When CsRb(010) surface (P2₁/m) (film thickness 21.0 Å) is calculated with PET-MAD-S 1.6 (machine-learned potential), the surface energy is 0.06 J/m².

When TiCu(110) surface (P4/mmm) (film thickness 3.7 Å) is calculated with LDA, the surface energy is 2.03 J/m².

When HfTiC₂(110) surface (P4/mmm) (film thickness 8.9 Å) is calculated with GGA-PBEsol, the surface energy is 1.84 J/m².

When 3C-GaP(110) surface (film thickness 7.7 Å) is calculated with GGA-PBEsol, the surface energy is 0.87 J/m². Experiment gives the (110) surface of GaP (F-43m) a surface energy of 0.94 J/m² ((110) face, fracture energy, fracture experiments).